Computed values

## amorphous In-Ga-Zn-O (In:Ga:Zn = 3:2:1), O atom (bonded to 1 In, 1 Ga and 2 Zn; 2.83 Å from the defect) at interstitial H (charge -1; as H on metal; nearest metals Zn at 1.7 Å, Zn at 1.8 Å, Ga at 3.1 Å, Zn at 3.1 Å and Ga at 3.2 Å)
LAK on r²SCAN geometries results
remark: such values missed their lab check; a learned potential made the glass; usually not the lowest form at this charge
NQCC C_Q for ¹⁷O: -4.19 MHz

## Si vacancy near the interface of HfO2/SiO2 on Si0.75Ge0.25(001) strained in-plane to Si, interface 4, lower (001) surface of Si0.75Ge0.25 adjoining SiO2: site 3.1 Å within Si0.75Ge0.25, bonded to 2 Ge + 2 Si
TASK results
remark: one site in one model; not converged with the cell's size; the same calculation in HSE06 missed its lab check
E(-1/-2) − E_V, with E_V of Si0.75Ge0.25: 0.52 eV

## bare monoclinic HfO2(-111), band of the skeletal bend at N bonded to two C and Hf (mixed with the skeletal bend at Hf bonded to N and six O; the lower in wavenumber of 2 such; one mode per cell) at the reacting site after the step SiMe2(NMe2)2 → SiMe2(NMe2)* + NMe2*, 1.3 nm² cell
DFT-PBEsol results
remark: not checked against measurements; the product may have lower forms; less sure, as it couples to atoms that were held; rough, from few k-points
infrared band strength per cell, summed over the two in-plane axes: 61 km/mol

## non-crystalline In-Ga oxide of metal composition In:Ga = 2:1, O atom (bonded to 4 In at 2.17 to 2.24 Å), quenched structure 3, no defects
DFT-r2SCAN results
remark: such values missed their lab check; a learned potential made the glass
NQCC C_Q for ¹⁷O: -2.96 MHz
EFG asymmetry parameter η: 0.40

## loss of H⁺ from [Cr(C2H4NO2)(H2O)4]²⁺ to form [Cr(C2H4NO2)(OH)(H2O)3]⁺ in aqueous solution, ligand, in any protonation state: glycinate
ωB97M-V/C-PCM//B3LYP-D4 with no outer waters and a literature proton hydration energy results
remark: the same calculation in ωB97M-V/SMD missed its lab check
negative base-10 logarithm of the acid dissociation constant at 25 °C: -4.8

## non-crystalline In-Zn oxide of metal composition In:Zn = 1:2, In atom (bonded to 5 O; 3.21 Å from the defect) at interstitial H (charge -1; as a hydroxyl; nearest metals Zn at 2.3 Å, Zn at 2.4 Å, In at 2.8 Å, Zn at 3.0 Å and In at 3.0 Å)
HSE06 on r²SCAN geometries results
remark: such values missed their lab check, which had only other elements; a learned potential made the glass; it may ionize in a larger cell; metals trap two of the electrons, and in HSE06 such forms are almost never as stable as charge +1
C_Q(¹¹⁵In): 266 MHz

## cubic Y2O3 (Ia-3), interstitial H next to interstitial H, charge +1, spin 1/2, about C1 symmetry, nucleus: O with 4 Y at 2.26 to 2.33 Å and 1 H at 2.40 Å, 2.4 Å from the atom with the most spin
PBEsol on HSE06 geometries results
remark: this charge is never the stable one
a_iso(¹⁷O): -13.2 MHz
electron–nuclear dipolar coupling constant T for ¹⁷O (A∥ = A_iso + 2T): -12.2 MHz
oxygen-17 quadrupole coupling constant (QCC): -1.30 MHz
site spin magnetisation (Voronoi-cell integration): 0.077 electrons

## BH3* → BH2* + H* on Mo(110) already carrying 2.7 × 10¹⁴ N(CH3)2/cm², 1.12 nm² of surface per periodic cell
harmonic transition-state theory on r²SCAN+rVV10//rev-vdW-DF2 results
remark: the same calculation in rev-vdW-DF2 missed its lab check on clean surfaces' barriers
200 °C forward rate constant, log10(k/s⁻¹): 11.2
300 °C forward rate constant, log10(k/s⁻¹): 11.6
400 °C forward rate constant, log10(k/s⁻¹): 11.9
log₁₀(k_−1/s⁻¹), reverse step, per site with θ = 1 for each reacting adsorbate, T = 300 °C: 7.4

## amorphous-phase InGaZnO4, O atom (bonded to 1 In, 2 Ga and 1 Zn; to 1 In, 1 Ga and 2 Zn without the defect; 3.99 Å from the defect) at an O vacancy (charge +2; the missing O was bonded to 1 In and 2 Zn; nearest metals Zn at 2.0 Å, In at 2.2 Å, Zn at 2.4 Å, Ga at 2.7 Å and Ga at 2.7 Å)
DFT-r2SCAN results
remark: not checked against measurements; a learned potential made the glass; without the cell's charged background, about 0.2 eV higher per unit of positive charge; with the core hole its sign may differ
initial-state ΔBE(O 1s) vs. the O mean in the defect-free film: -0.17 eV
initial-state O 1s core-level binding energy shift relative to the same atom in the defect-free structure: 0.06 eV

## amorphous In-Ga-Zn-O (In:Ga:Zn = 1:2:1), O atom (bonded to 3 Ga at 1.89 to 1.93 Å), quenched structure 5, no defects
DFT-r2SCAN results
remark: such values missed their lab check; a learned potential made the glass
NQCC C_Q for ¹⁷O: 4.64 MHz
EFG asymmetry parameter η: 0.61

## W (wolfram) (Im-3m, #229), free-standing 4.94 nm thick (110) film, 22-layer slab at 300 K, current in the [1-1-1] direction, from site projections within atomic spheres
DFT-r2SCAN results
percentage of ballistic conductance due to states more than 75% localized within 5 Å of the surface: 13 %

## pristine (110) surface of rutile GeO2, ordered monolayer of the sulfonic acid C6H6O3S (R-SO3H → RSO3* + H*, R = phenyl, H* on a surface anion)
rev-vdW-DF2 results
remark: not checked against measurements; sensitive to the slab's thickness; a small difference, which magnifies errors; at one density or more, not every molecule is bonded to the surface; at one density or more, protons moved, so the layer isn't quite the equation's product
differential reaction energy per molecule from 3.74 to 4.20 molecules/nm² (negative = favorable): 0.3 eV

## GaN(10-10), with one NH2 on each top Ga and one H on each top N, band of the antisymmetric deformation of CH3 bonded to Si (6 modes per cell) at the reacting site after the step N-H* + SiMe3(NMe2) → N-SiMe3* + HNMe2, 1.0 nm² cell
r²SCAN+rVV10 results
remark: the product may have lower forms
ω_harm (intensity-weighted mean): 1444 cm⁻¹
vibrational wavenumber in the harmonic approximation with hydrogen exchanged for deuterium: 1042 cm⁻¹

## hexagonal boron nitride, Mg incorporated on the B sublattice, M_tot = 2 μ_B at q = +1, M_tot = 1 μ_B at q = 0
DFT-HSE06 results
remark: it has rearranged away from the named sites; such energies were too low in their lab check
vertical luminescence energy for conduction-band electron capture, initial defect charge +1: 3.98 eV
vertical photoionisation energy for electron release from charge state 0: 5.12 eV
vertical luminescence energy for valence-band hole capture, initial defect charge 0: 0.42 eV
vertical photoionisation energy for hole release from charge state +1: 1.56 eV

## splitting of surface-bound SiH2I2 into adsorbed SiHI2 and one hydrogen adatom on the silicon-terminated (110) face of Mo3Si precovered with 7.4 bromine atoms per square nanometer, 1.35 nm² of surface per periodic cell
optB88-vdW//rev-vdW-DF2 results
remark: the same calculation in rev-vdW-DF2 missed its lab check on clean surfaces' barriers; the layer rearranges into a higher form than its reference, and a lower one may exist; an adsorbed state may be short-lived; only an estimate, as no saddle converged
reverse activation barrier from the separately adsorbed products: 0.24 eV

## Co at the coincidence interface of Mo(110) with N-terminated WC-type TaN(0001), one solute atom per 1.05 nm², matched at 15:14 surface cells, rotated by 0.4°, TaN strained by 1.4% and -0.7%
DFT-r2SCAN results
remark: not checked against measurements; an idealized interface, with no sites tried inside the TaN
segregation energy at the preferred site with respect to the substitutional position in bulk Mo (negative = exothermic): -0.34 eV

## Al1 Ir1 (Pm-3m, #221), He trapped at a vacancy of Ir, He adjacent to 8 Al and 6 Ir, E_f(vacancy) included, reference states: He gas for the solute, pure Ir for the removed atom
DFT-r2SCAN results
remark: not checked against measurements; the real crystal is probably full of vacancies, unlike this ideal one
solution energy without ZPE correction: 2.28 eV
zero-point-corrected energy of solution ΔE_sol: 2.38 eV

## wurtzite ZnO with gallium substituted on 12.5% of cation sites and a compensating cation-vacancy concentration of 6.25% of cation sites, unstressed, disorder represented by a single Zn39Ga6O48 quasirandom cell
DFT-PBEsol results
cell parameter a: 3.234 Å
lattice constant c: 5.182 Å

## N diffusion along the coincidence interface of Mo(110) with N-terminated TiN(111), matched at 14:13 surface cells, rotated by 0.8°, TiN strained by 0.2% and -2.7%
RPBE results
remark: the same calculation in r2SCAN missed its lab check; an idealized interface
activation energy for diffusion along [-111] (including any defect formation energy): 1.94 eV
activation energy for diffusion along [1-12] (including any defect formation energy): 1.94 eV
activation energy in the easiest direction minus the bulk value: 1.26 eV
segregation-corrected activation energy difference, Q_gb + E_seg − Q_bulk (easiest direction): -0.34 eV

## gas-phase oxygen transfer Rh(Me-amd)(CO)2 + N2O → RhO(Me-amd)(CO)2 + N2, Me-amd: N,N'-dimethylacetamidinate
ωB97X-D3(BJ) results
Hirshfeld charge of Rh in the first reactant: 0.22 e
length of the reacting N–O bond in the second reactant: 1.18 Å
Mayer bond order (MBO) of the reactive N–O bond in the second reactant: 1.74
Hirshfeld charge of the reacting N atom in the second reactant: 0.22 e

## solution-phase equilibrium [Sn(NO3)(H2O)3]⁺ ⇄ [Sn(NO3)(OH)(H2O)] + H⁺ + H2O (solvent: water), ligand, in any protonation state: nitrate
ωB97M-V/C-PCM//B3LYP-D4 with no outer waters and a literature proton hydration energy results
remark: the same calculation in ωB97M-V/SMD missed its lab check
negative base-10 logarithm of the acid dissociation constant at 25 °C: -4.5

## 4H-carborundum (P6_3mc, #186), complex formed by Ti incorporated on the Si sublattice and Mg incorporated on the Si sublattice, 4H polytype, charge -1, spin 1/2, on the quasi-cubic site of Si and the quasi-cubic site of Si, about C1 symmetry, nucleus: Mg with 4 C at 2.07 to 2.18 Å, part of the defect, 2.18 Å from the atom with the most spin
DFT-HSE06 results
C_Q(²⁵Mg): 15.8 MHz
EFG asymmetry parameter η: 0.17
site spin magnetisation (Voronoi-cell integration): 0.053 electrons
site-projected net spin of s character (PAW sphere): -0.002 electrons
p-orbital spin population in the atom's PAW sphere: 0.016 electrons
integrated d spin density inside the atomic PAW sphere: 0.006 electrons

## ZrCl2_ads + H_ads → ZrCl_ads + HCl_ads on the Al-terminated D023-ZrAl3(110) surface
r²SCAN+rVV10//rev-vdW-DF2 results
remark: this method puts whole depositions too far uphill
surface reaction energy ΔE, each adsorbate in its own cell: 2.09 eV

## RuAl(110)/SiO2(0001) coincidence interface (α-quartz, O-terminated), Cu on Ru site, solute coverage 1 atom per 1.26 nm², 10:6 coincidence cell, 0° rotation, SiO2 strained 1.1% and -1%
DFT-PBEsol results
remark: the same calculation in r2SCAN missed its lab check; an idealized interface, with no sites tried inside the SiO2; the partner has distorted; the interface was relaxed in a higher electronic state; the conductor would break within itself first; the fracture surfaces are metastable; the bare oxygen-rich face may have a lower form
Rice-Wang change in work of separation per solute atom, solute on the RuAl fracture surface (negative if embrittling): 0.81 eV